Simulation summary

1. Si(100)-(2×1), with one H on each dimer atom, reaction Si-H* + TaCl5 → Si-TaCl4* + HCl (ligand exchange on a hydrogen-ended surface), 1.18 nm² cell: r2SCAN+rVV10 zero-point correction to the activation barrier (from the adsorbed state) -0.06 eV, zero-point correction to the transition-state energy (relative to the separated reactants) -0.05 eV, zero-point correction to the adsorption energy before reaction 0.01 eV, zero-point correction to the reaction energy (from the separated reactants to the separated products) -0.04 eV